Simulation summary

Q: What does HISS give for an As dangling bond backed by one each of As, Ga and In, with a SH group added, near the interface of Al₂O₃ on As-terminated In₀.₅Ga₀.₅As(001) (0.9 Å into the In₀.₅Ga₀.₅As from its upper (001) interface with Al₂O₃, arsenic-terminated (interface 1)) (remark: one site in one model; one charge is only metastable; a lower structure may be missing; the passivant also bonds to other atoms; the passivant doesn't stay bonded at the defect; the defect moves or rebonds away from this site; the same calculation in HSE06 missed its lab check)?
A: The transition level above valence band of In0.5Ga0.5As (0/-1) is 1.00 eV and the transition level above valence band of In0.5Ga0.5As (0/-2) is 0.87 eV.